DFT results

| compound | system | functional | remark | layer-projected weight of the conduction band minimum (CBM) on layer 2 from the bottom [%] | layer-projected weight of the conduction band minimum (CBM) on layer 3 from the bottom [%] |
|---|---|---|---|---|---|
| monolayer WS2 sandwiched between two MoS2 monolayers in the AbA BaB AbA configuration | bottom-up stacking notation, uppercase anions, strained into a commensurate 1×1 cell | HSE06 on r2SCAN+rVV10 geometries | not checked against measurements | 0.00 | 50 |